Calculated properties

SnSi2O6 [C2], P = 6 GPa
functional: HSE06@PBE
calculated lowest direct bandgap: 5.545 eV

ordered Mg0.8Cd0.2O [Immm], P = 8 GPa
functional: HSE06@PBE
calculated lowest direct bandgap: 4.786 eV

LuOCl [P4/nmm]
functional: HSE06@PBE
calculated lowest direct bandgap: 6.771 eV

WMoS3Se [P3m1], P = 1 GPa
functional: PBE0@PBE
calculated lowest direct bandgap: 2.985 eV